Computed values

- beta-Ga2O3 (C2/m), Hf on Ga's site next to Li on Ga's site, in its lowest form at each charge: hybrid DFT (HSE06) (remark: not checked against measurements) relaxation volume of the defect with charge 0 10.7 Å3
- bilayer of GaSe-type Ga2SSe (S-Ga-Ga-Se from the bottom) on H-MoTe2 in AbA CbbC stacking, sites lettered from the bottom, anions in capitals, strained to a common lattice: rev-vdW-DF2 (remark: not checked against measurements) potential step ΔV (upper minus lower vacuum) 247.9 mV, in-plane rigid-layer mode frequency 13.5 1/cm, LB mode frequency (rigid-layer approximation) 24.0 1/cm
- a-InGaZnO (In:Ga:Zn = 1:1:2), O atom (bonded to 2 In and 2 Zn; 3.24 Å from the defect) at an O vacancy (charge +2; the missing O was bonded to 2 In and 2 Zn; nearest metals Zn at 2.3 Å, In at 2.3 Å, In at 2.4 Å, Zn at 2.9 Å and Zn at 3.2 Å): DFT (r2SCAN) (remark: not checked against measurements; a learned potential made the glass; includes a lasting rearrangement of the glass; without the cell's charged background, about 0.2 eV higher per unit of positive charge; with the core hole its sign may differ) O 1s XPS binding energy shift (initial-state approximation) referenced to the mean of all O sites in the defect-free film 0.01 eV, initial-state O 1s core-level binding energy shift relative to the same atom in the defect-free structure 0.01 eV
- alpha-Al2O3 (R-3c), Ca on Al's site next to interstitial H, charge +2, spin 1, about C1 symmetry, nucleus: Al with 6 O at 1.80 to 2.19 Å, 2.19 Å from the atom with the most spin: hybrid DFT (HSE06) ²⁷Al nuclear quadrupole coupling constant (NQCC) -6.65 MHz, quadrupole asymmetry parameter 0.82, net unpaired spin inside the atomic Voronoi polyhedron -0.006 electrons, PAW-sphere s spin population of the atom -0.003 electrons, net p-electron spin within the atom's projector augmented-wave sphere -0.004 electrons, Nd↑ − Nd↓ in the atom's PAW sphere -0.001 electrons
- bare Ir(111) surface, C atom (bonded to H, 2 C and Ir; one of 5 alike) of intact adsorbed (1,5-cyclooctadiene)(ethylcyclopentadienyl)iridium, coverage 0.63 per nm²: r2SCAN ΔSCF on r2SCAN+rVV10 geometries (remark: not checked against measurements; partly dissociated, with a bond stretched by over 18%) core-level C 1s binding-energy shift (relative to C bonded to H, 2 C and Ir in gaseous Ir(EtCp)(cod), a mean over 5 such atoms, after adding the adsorbate-free surface's work function) -0.51 eV, initial-state part of the C 1s shift (relative to C bonded to H, 2 C and Ir in gaseous Ir(EtCp)(cod), a mean over 5 such atoms, after adding the adsorbate-free surface's work function) 1.88 eV, final-state (screening) part of the C 1s shift (relative to C bonded to H, 2 C and Ir in gaseous Ir(EtCp)(cod), a mean over 5 such atoms, after adding the adsorbate-free surface's work function) -2.39 eV
- hydroxylated monoclinic ZrO2(-111) surface (4.5 bridging OH/nm²), Cl atom (in HCl; bonded to H, and to Zr of the surface; accepting an H bond from O, donating an H bond to O) of reacted SOCl2 (split into OS (on O and Zr), HCl (with H from the slab, on Zr) and Cl (on Zr)), coverage 0.75 per nm²: r2SCAN+rVV10 (remark: other products may be lower) d(Cl–H) 1.35 angstrom, adsorbate–substrate bond distance d(Cl–Zr) 2.95 angstrom, r(H···A) as hydrogen-bond acceptor from O–H 2.55 angstrom, d(H···O) of the donated H-bond 1.54 angstrom, z − z(top heavy atom of the adsorbate-free surface) 1.2 angstrom
- monolayer α-In2Se3-type AlInTe3 whose planes run Te, Al, Te, In, Te from the bottom, relaxed from a polar start, fourfold metal below and sixfold above: DFT (r2SCAN) (remark: not checked against measurements; another form is lower than the polar one) lattice constant a 4.251 angstrom, thickness between the outermost atomic planes 7.05 angstrom, height of the central anion above the average metal height 0.338 angstrom, 2D electric polarization along the upward surface normal -9.68 pC/m, electrostatic potential offset of the upper vacuum from the lower vacuum -1.094 V
- dried amorphous SiO2, with strained, exposed Si and 1.4 free OH per nm², reaction O-H* + SiH3(NiPr2) → O-SiH3* + HNiPr2 (first ligand exchange), 1.45 nm² cell: transition-state theory on r2SCAN+rVV10 (remark: this method missed its lab check on barriers; a more strongly bound state lies off this path; may bind too strongly, as part of the slab is held; one patch of a glass that a learned potential made; the gas binds more strongly elsewhere, from where a barrier would be higher) lg(k/s⁻¹) for passage over the barrier from the adsorbed state at 100 °C 7.9, lg(k/s⁻¹) for passage over the barrier from the adsorbed state at 200 °C 8.8, lg(k/s⁻¹) for passage over the barrier from the adsorbed state at 300 °C 9.4, lg(k/s⁻¹) for passage over the barrier from the adsorbed state at 400 °C 9.8
- monoclinic HfO2 (P2_1/c, #14), Mg-Sn pair (Mg_Hf–Sn_Hf), charge -2, atom: Sn with 7 O at 2.05 to 2.47 Å, part of the defect: HSE06 ΔSCF on r2SCAN geometries (remark: such values missed their lab check, which had only other elements) ΔEB(Sn 3d) relative to Sn_Hf (q = 0) -0.49 eV
- AlN, Mg replacing Al: DD-RSH-CAM (remark: a further charge may be stable; this method missed its lab check) highest thermodynamically stable charge state 1 e
- β-Si3N4(0001) covered with NH2 (6.0 nm⁻²) and NH (6.0 nm⁻²), band of the Si-N stretch of NH2 bonded to Si (3 modes per cell) at the reacting site before the step N-H* + HfCp(NMe2)3 → N-Hf(C5H5)(NMe2)2* + HNMe2, 1.5 nm² cell: rev-vdW-DF2 mean length of the bonds involved in the stretch 1.741 angstrom
- Ta2C (P-3m1, #164), K diffusion by exchange with a vacancy, on Ta's site, paired with a vacancy of Ta: DFT (r2SCAN) (remark: not checked against measurements) Eb(solute–vacancy), with Eb > 0 for attraction 3.09 eV
- 4H-SiC (P6_3mc, #186), B-Ge pair (B_C–Ge_Si), 4H polytype, charge 0, spin 1/2, on the hexagonal site of Si and the quasi-cubic site of C, about C1 symmetry, nucleus: Si with 3 C at 1.89 to 1.90 Å and 1 B at 1.91 Å, 1.91 Å from the atom with the most spin, mean of 2 alike: r2SCAN on HSE06 geometries net unpaired spin inside the atomic Voronoi polyhedron 0.000 electrons
- (2×1)-reconstructed Ge(100) surface with each dimer atom capped by a single H, etch step (*Ge)2(*GeH)Ge• + CH3Cl(g) → (*Ge)2(*GeH)GeCl + CH3(g) (the dangling bond taking Cl from CH3Cl), 1.28 nm² cell: HSE06-D3(BJ)//r2SCAN+rVV10 (remark: its k-points omit Γ, so the gap may be too wide) E_LUMO of the reacted slab (E_vac = 0, any gas product removed) -3.67 eV
- 2-atom Ag cluster on θ-TaN(0001) with a full layer of NH in the sites of the next N, lowest form found, unreacted with the surface: r2SCAN+rVV10 (remark: this method missed its lab check; the program warned about an electronic state; the slab's magnetism may be an artefact; an idealized termination) per-atom dissociation energy of the supported cluster into isolated adatoms 0.74 eV, single-atom removal energy, referenced to an isolated adatom on the surface 1.49 eV
- free-standing rutile (P42/mnm) TiO2(001) slab with 10 cation layers, 2×2 cell, with 3 × (O added as a peroxide) on each face per 84 Å² cell: one-shot HSE06 on r2SCAN+rVV10 orbitals and geometries (remark: not checked against measurements; these methods wrongly put other TiO2 phases below rutile) formation energy from bulk rutile (P42/mnm) and free O2 molecules at 0 K 418.7 meV per cation